First-principles data

* CrCuAl (P4/nmm, tetragonal), zinc substituting for aluminum, 1 in 8: BEEF-vdW density of states within about 0.4 eV of the Fermi level 0.485 states/eV per atom
* TaWMo$_{2}$N$_{4}$ (C2, monoclinic), neutral missing molybdenum atom (site 2 of 2), 24-atom cell: optB88-vdW density of states within about 0.4 eV of the Fermi level 0.325 states/eV per atom
* Fe$_{3}$Te$_{8}$ (R-3, rhombohedral), manganese substituting for iron, 1 in 9: DFT (PBEsol) density of states within about 0.4 eV of the Fermi level 0.734 states/eV per atom, net spin moment of the cell 6.138 μB, largest spin moment on one atom 2.487 μB
* Ti$_{2}$TaNbC$_{4}$ (I4/mmm, tetragonal), phosphorus substituting for carbon (next to 2 Nb, 2 Ta and 2 Ti), 1 in 16: DFT-LDA density of states within about 0.4 eV of the Fermi level 0.306 states/eV per atom
* La$_{3}$Bi$_{2}$S (P-3m1, trigonal), carbon substituting for sulfur, 1 in 4: hybrid DFT (HSE06) density of states within about 0.4 eV of the Fermi level 0.238 states/eV per atom
* CaY$_{2}$Te$_{3}$ (P-3m1, trigonal), iodine substituting for tellurium (next to 3 Ca and 3 Y), 1 in 27: mBEEF density of states within about 0.4 eV of the Fermi level 0.383 states/eV per atom
* Sn$_{2}$TiSe$_{6}$ (P-31m, trigonal): DFT-LDA density of states within about 0.4 eV of the Fermi level 0.601 states/eV per atom
* CrPt (P4/mmm, tetragonal), neutral chromium antisite on the platinum site, 32-atom cell: DFT (PBEsol) (remark: not the ground state) density of states within about 0.4 eV of the Fermi level 1.124 states/eV per atom, spin polarisation near the Fermi level 14.05 %, net spin moment of the cell 6.642 μB, largest spin moment on one atom 0.862 μB
* Mg2TiIr5B2 (P4/mbm), Ag substituting for Ir (4-fold site), 1 in 20: DFT (PBEsol) density of states within about 0.4 eV of the Fermi level 0.214 states/eV per atom
* 1T-tantalum disulfide, ruthenium substituting for tantalum, 25% Ru: TM density of states within about 0.4 eV of the Fermi level 0.290 states/eV per atom
* V$_{2}$GaC MAX phase, selenium substituting for carbon, 1 in 8: r2SCAN+SOC density of states within about 0.4 eV of the Fermi level 0.644 states/eV per atom
* CaLa2CSn (P2/m), Si substituting for Sn, 1 in 6: hybrid DFT (HSE06) density of states within about 0.4 eV of the Fermi level 0.171 states/eV per atom